crystal  space group  case  method  remark  result
SiH3F* -> SiH3* + F* on PtSi(011) with Si termination, in the b < a < c setting  -  -  harmonic transition-state theory on r2SCAN+rVV10//rev-vdW-DF2  the same calculation in rev-vdW-DF2 missed its lab check on barriers  log10(kf/s⁻¹) at 200 °C 6.5; log10(kf/s⁻¹) at 300 °C 7.4; log10(kf/s⁻¹) at 400 °C 8.0; log10 of the reverse rate constant in s⁻¹ at 300 °C, per site at unit coverages -6.3; log10 of the reaction probability per incident gas molecule at 300 °C -5.1
ZnInGaO4 (zinc indium gallium oxide)  R3m, No. 160  Si_In defect, ordered host, defect charge +1, defect density 1E20/cm³, carrier scattering of phonons omitted, direction-averaged  r2SCAN + T-matrix and Boltzmann transport  this method missed its lab check on dopants that give free carriers; the real, disordered material conducts heat much less well  LTC at 300 K with the defect modelled solely by its mass difference ΔM 23.1 W/(m·K)
TaAl3  I4/mmm  D022 structure, in tension along [110], other stresses relaxed  DFT-r2SCAN  -  transverse strain ε_[001] under an applied tensile strain of 1% -0.2 %; transverse strain ε_[001] under an applied tensile strain of 2.5% -0.5 %; transverse strain ε_[001] under an applied tensile strain of 5% -0.9 %; transverse strain ε_[001] under an applied tensile strain of 7.5% -1.4 %; transverse strain ε_[001] under an applied tensile strain of 10% -1.9 %; transverse strain ε_[001] under an applied tensile strain of 12.5% -2.4 %
P21/c ZrO2 with 6.25% of the cations replaced by Ga, charge-balanced by O vacancies at 1.56% site concentration  -  εxx = εyy = +3% referred to the polar phase's (111) plane, this phase's own lowest-energy orientation, one SQS realization, Zr30Ga2O63  r2SCAN+rVV10  -  ρ 5.895 g/cm^3; effective frequency of the polar phonons 320 cm^-1
second transition state in the aqueous cleavage of the Si-H bond of Si(SiH3)2F-H (a cluster model of silicon) by water  -  3 further explicit waters, in pure water, associative path; at this point: Si-H breaks and H transfer  ωB97M-V/SMD//B3LYP-D4  -  Wiberg bond order between the central Si and the leaving H 0.35; intrinsic atomic orbital (IAO) charge on the Si center 1.00 e; IAO charge on the leaving H -0.30 e
a shorted capacitor of tetragonal (P4mm) BaTiO3 (001) between TiN(001) electrodes  -  16 cation planes thick, ending in TiO2 below and BaO above, rock-salt TiN strained to fit the film, abrupt single-domain model, at the top electrode  PBEsol with a finer k-mesh on r2SCAN+rVV10 geometries  the same calculation in r2SCAN+rVV10 missed its lab check; the electrode is strained by up to 6.1%; carriers spilled into the film in r2SCAN+rVV10, so barriers and fields reflect a pinned band edge, not the interface; rough, as the potential in the film isn't linear; includes any change in the interface's bonding  change in electron barrier height on polarisation reversal (pointing away from the electrode minus towards it) -0.36 eV
diamond cubic Si  -  S_Si–V_Si, charge -1, spin 1/2, about Cs symmetry, nucleus: Si with 4 Si at 2.36 Å, 4.09 Å from the atom with the most spin, mean of 2 alike  PBEsol on HSE06 geometries  not a gapped ground state in this method; sensitive to the k-mesh  spin-up minus spin-down electron count in the atom's Voronoi cell 0.010 electrons
YCp3 adsorbed on bare Cu(111)  -  coverage 1.14 per nm², intact  r2SCAN+rVV10  -  adsorption-induced deformation energy of the surface 0.03 eV; adsorbate deformation energy 0.03 eV; ΔE_int of the deformed adsorbate and slab -1.08 eV; ΔEc,nl on adsorption (nonlocal dispersion term) -0.71 eV
Ru  P63/mmc  in compression along [0001], other stresses relaxed  DFT-PBEsol  -  true compressive stress at 12% compression 72.9 GPa; true compressive stress at 14% compression 75.8 GPa; true compressive stress at 15.1% compression 77.7 GPa; true compressive stress at 16% compression 76.4 GPa; true compressive stress at 16.2% compression 74.8 GPa; true compressive stress at 16.5% compression 72.8 GPa
amorphous In-Ga-Zn oxide (In:Ga:Zn = 3:1:2)  -  In atom (bonded to 5 O; 2.65 Å from the defect) at an O vacancy (charge +2; the missing O was bonded to 3 In and 1 Zn; nearest metals Zn at 1.9 Å, In at 1.9 Å, In at 2.6 Å, In at 2.9 Å and In at 3.0 Å)  HSE06 on r2SCAN geometries  such values missed their lab check, which had only other elements; a learned potential made the glass  ¹¹⁵In quadrupole coupling C_Q (eQV_zz/h) 391 MHz
one C atom replacing one Al atom 4.7 Å under the Al-terminated (001) face of theta-phase CuAl2  -  structural relaxation displaces carbon from the site  rev-vdW-DF2  this method missed its lab check on pure metals  substitutional defect formation energy (μ_C from gaseous CH4 minus 2 H2, μ_Al from bulk solid Al) 3.50 eV
the gas-phase ion-pair formation e⁻ + MgBr(NH2) → Mg(NH2)⁺ + Br⁻ + e⁻  -  -  ωB97M-V//ωB97X-D3(BJ)  not checked against measurements  Eth (thermochemical, 0 K) 8.01 eV
amorphous In-Ga-Zn-O (In:Ga:Zn = 1:1:2)  -  Ga atom (bonded to 5 O at 1.87 to 2.15 Å), melt-quench model no. 4, without defects  r2SCAN with semicore states  such values missed their lab check; a learned potential made the glass  ⁷¹Ga QCC (C_Q) -13.7 MHz
AlMe2Cl adsorbed on fluorinated rutile GeO2(110), with 5.6 terminal F and 5.6 bridging F per nm²  -  not dissociated, surface concentration 0.93E14 cm-2  RPBE-D3//r2SCAN+rVV10  not checked against measurements; the gap nearly closes, so it's sensitive to the cell and method; depends on the slab's thickness; at best metastable, as a reacted form is lower in r2SCAN+rVV10  adsorption energy relative to half a free dimethylaluminum chloride molecule, [AlMe2Cl]2 -0.22 eV
gas-phase ion-pair formation e⁻ + Ru(CO)3(tBu-dad) → Ru(CO)3⁻ + tBu-dad⁺ + e⁻  -  tBu-dad: 1,4-di-tert-butyl-1,4-diazabutadiene  B2GP-PLYP-D3(BJ)//ωB97X-D3(BJ)  not checked against measurements; spin-contaminated  Eth (thermochemical, 0 K) 8.97 eV
N2H4 adsorbed on θ-TaN(0001) terminated by a complete layer of NH at the sites of the next N  -  not dissociated, surface concentration 1.12E14 cm-2  vdW-DF2  not checked against measurements; an idealized termination  adsorption energy E_ads (negative = exothermic) -0.30 eV
Cu2O (copper oxide)  Pn-3m, No. 224  Ni_Cu defect  DFT-HSE06  spin-orbit coupling matters here, and is left out; less sure for a partly filled d or f shell; this method missed its lab check  (0/+1) charge transition level above the VBM 0.30 eV; donor ionization energy (0/+1) 1.73 eV
H-passivated Si0.5Ge0.5(100)-2×1 surface with one H atom per dimer atom  -  band of the antisymmetric C-H stretch of CH3 bonded to N (the lower in wavenumber of 2 such; 9 modes per cell) at the reacting site after the step Si-H* + Hf(NMe2)4 → Si-Hf(NMe2)3* + HNMe2, cell covering 1.2 square nanometres  r2SCAN+rVV10  not checked against measurements; this method's intensities are noisy on Si and Ge, and weak ones by twofold or more; one random arrangement of the alloy; the product may have lower forms  absolute IR intensity A per cell (E-field perpendicular to the surface) 120 km/mol
α-cristobalite SiO2(101) slab with single (Q3) silanols at a coverage of 4.9 nm⁻²  -  surface O atom (bonded to H and Si, and to Al of the adsorbate; 0.1 Å above the adsorbate-free surface's top heavy atom) beside intact adsorbed Al(NMe2)3, surface concentration Γ = 0.61 nm⁻²  PBEsol ΔSCF on r2SCAN+rVV10 geometries  its lab check passed, but had no case like this; at best metastable, as a reacted form is lower  O 1s XPS binding energy referred to the vacuum level of the surface before adsorption and calibrated to a single measured peak 539.83 eV; ΔEB(O 1s) relative to the substrate line 1.89 eV
breaking of the germanium-germanium bond in Ge(GeH3)(OH)2-GeH3 (a molecular model of germanium) by the OH⁻ ion in water  -  3 additional explicit water molecules, 1 M etchant, associative mechanism  LC-ωPBE-D3(BJ)/SMD//B3LYP-D4  this method missed its lab check; the change with temperature is unreliable; ωB97M-V's barriers for Ge and SiGe are far above those from measured etch rates  decadic logarithm of the Eyring–Polanyi rate per bond in s⁻¹ at 80 °C with etchant at 1 mol dm⁻³ -1.7
gas-phase ion-pair dissociation e⁻ + GeH2(CF3) → GeH(CF3)⁺ + H⁻ + e⁻  -  -  B2GP-PLYP-D3(BJ)//ωB97X-D3(BJ)  not checked against measurements  Eth (thermochemical, 0 K) 11.18 eV
β-Si3N4(0001) with mixed OH/NH termination (6.0 and 6.0 groups per nm², respectively)  -  (cyclopentadienyl)tris(dimethylamido)hafnium adsorbed, cell footprint 1.50 nm²  transition-state theory on r2SCAN+rVV10  not checked against measurements; the slab has a lower form  activation energy of non-dissociative desorption at 250 °C (Arrhenius) 0.64 eV; log10(A_des / s⁻¹) for molecular desorption at 250 °C 19.0; log10[k_des,mol (s⁻¹)] at 150 °C 11.3; log10[k_des,mol (s⁻¹)] at 250 °C 12.8
amorphous In-Ga-Zn-O (In:Ga:Zn = 1:3:6)  -  O atom (bonded to 2 Ga at 1.76 to 1.80 Å), melt-quench model no. 1, without defects  HSE06 on r2SCAN geometries  such values missed their lab check; a learned potential made the glass; the sign means little, as η is near 1  electric quadrupole coupling constant C_Q of the O-17 nucleus -5.30 MHz
clean NiAl(110) surface  -  Ga atom (in C2H6Ga; bonded to 2 C, and to 2 Ni of the surface) of reacted GaMe3 (split into C2H6Ga (on Ni) and CH3 (on Al and Ni)), surface concentration Γ = 1.08 nm⁻²  PBEsol ΔSCF on r2SCAN+rVV10 geometries  not checked against measurements; other products may be lower  core-level Ga 2p3/2 binding-energy shift (relative to Ga bonded to 3 C in gaseous GaMe3, after adding the adsorbate-free surface's work function) -2.12 eV